manganese metal (Mn) [Fm-3m, cubic] was studied in RPBE (remark: doubtful), where its density of states within about 0.2 eV of the Fermi level equals 1.491 states/eV per atom and its mean Fermi velocity equals 3.958 10⁵ m/s.

Within DFT-PBE, the (110) facet of Pt-Cu-Al compound PtCuAl4 [Cmme, orthorhombic] (8.9 Å slab) is found to have a density of states within about 0.2 eV of the Fermi level of 0.396 states/eV per atom.